{"compound": "BaGa₂SiS₆", "space_group": "P1, triclinic", "method": "r²SCAN", "total magnetic moment per atom [μB/atom]": 0.00}
{"compound": "Ti₂ZnN MAX phase", "method": "r²SCAN", "total magnetic moment per atom [μB/atom]": 0.00}
{"compound": "HfZnGa", "space_group": "P-6m2", "method": "r²SCAN", "total magnetic moment per atom [μB/atom]": 0.00}
{"compound": "Cu₂ZnSiTe₂S₂", "space_group": "Fmm2, orthorhombic", "method": "r²SCAN", "total magnetic moment per atom [μB/atom]": 0.00}
{"compound": "erniggliite (Tl₂SnAs₂S₆)", "method": "r2SCAN+rVV10", "total magnetic moment per atom [μB/atom]": 0.00}
{"compound": "MgZrGa₂", "space_group": "P4/mmm, tetragonal", "method": "r²SCAN", "total magnetic moment per atom [μB/atom]": 0.00}
{"compound": "Pb3GeTe4", "space_group": "P4/mmm", "method": "r2SCAN+rVV10", "total magnetic moment per atom [μB/atom]": 0.00}
{"compound": "BiZr4Te3", "space_group": "Pmmn", "method": "r²SCAN", "total magnetic moment per atom [μB/atom]": 0.00}
{"compound": "CaMg₂Al₂N₄", "space_group": "Cm, monoclinic", "method": "HSE", "total magnetic moment per atom [μB/atom]": 0.00}
{"compound": "indium niobate (InNbO₄)", "space_group": "C2/m, monoclinic", "method": "r²SCAN", "total magnetic moment per atom [μB/atom]": 0.00}
{"compound": "MnReF₆", "space_group": "R3̄, rhombohedral", "method": "r2SCAN+U", "total magnetic moment per atom [μB/atom]": 0.25}
{"compound": "Sb₄Te₂Se", "space_group": "R3̄m, rhombohedral", "method": "r2SCAN+rVV10", "total magnetic moment per atom [μB/atom]": 0.00}
{"compound": "Nb₃Si₂", "space_group": "P4/mbm, tetragonal", "method": "r2SCAN+rVV10", "total magnetic moment per atom [μB/atom]": 0.00}
{"compound": "CaLu₂O₄", "space_group": "Pnma, orthorhombic", "method": "r2SCAN0", "total magnetic moment per atom [μB/atom]": 0.00}
{"compound": "CuHg₃Se₄", "space_group": "I4̄2m, tetragonal", "method": "GGA-PBEsol", "total magnetic moment per atom [μB/atom]": 0.00}
{"compound": "BaRh₂Si₉", "space_group": "C2/c, monoclinic", "method": "r²SCAN", "total magnetic moment per atom [μB/atom]": 0.00}
{"compound": "CsAgTe₂", "space_group": "C2/m, monoclinic", "method": "r2SCAN+rVV10", "total magnetic moment per atom [μB/atom]": 0.00}
{"compound": "Ca₂GeSe₂S₂", "space_group": "Ama2, orthorhombic", "method": "r2SCAN+rVV10", "total magnetic moment per atom [μB/atom]": 0.00}
{"compound": "Ga₃SiCN₃", "space_group": "Pm, monoclinic", "method": "HSE06+D3", "total magnetic moment per atom [μB/atom]": 0.00}
{"compound": "OsAl₂", "space_group": "I4/mmm, tetragonal", "method": "r²SCAN", "total magnetic moment per atom [μB/atom]": 0.00}
{"compound": "Ti4TaIr", "space_group": "C2/m", "method": "r²SCAN", "total magnetic moment per atom [μB/atom]": 0.00}
{"compound": "BiNiIO₆", "space_group": "P3̄1c, trigonal", "method": "r²SCAN", "total magnetic moment per atom [μB/atom]": 0.00}
{"compound": "LaMn₂Si₂", "space_group": "I4/mmm, tetragonal", "method": "r²SCAN", "total magnetic moment per atom [μB/atom]": 0.00, "experiment": "saturation moment per atom 0.616 μB (ThCr2Si2 type, powder, 4.2 K, at 20 kOe, Faraday method)"}
{"compound": "Ga3AlO6", "space_group": "P-1", "method": "r²SCAN", "total magnetic moment per atom [μB/atom]": 0.00}
{"compound": "hafnium monoboride (HfB)", "space_group": "Cmcm, orthorhombic", "method": "r²SCAN", "total magnetic moment per atom [μB/atom]": 0.00}
{"compound": "ZrNb₂N₂", "space_group": "R3̄m, rhombohedral", "method": "r²SCAN", "total magnetic moment per atom [μB/atom]": 0.00}
{"compound": "Y₆MoO₁₂", "space_group": "R3̄, rhombohedral", "method": "HSE", "total magnetic moment per atom [μB/atom]": 0.00}
{"compound": "TlAs₃O₈", "space_group": "P3̄, trigonal", "method": "HSE", "total magnetic moment per atom [μB/atom]": 0.00}
{"compound": "Bi₁₀Te₃", "space_group": "R3̄m, rhombohedral", "method": "HSE06+D3", "total magnetic moment per atom [μB/atom]": 0.00}
{"compound": "Y2PtGe", "space_group": "Amm2", "method": "r²SCAN", "total magnetic moment per atom [μB/atom]": 0.00}
{"compound": "Fe3Co4Al", "space_group": "Im-3m", "method": "r²SCAN", "total magnetic moment per atom [μB/atom]": 1.86}
{"compound": "Y3Sb5O12", "space_group": "I-43m", "method": "r²SCAN", "total magnetic moment per atom [μB/atom]": 0.00}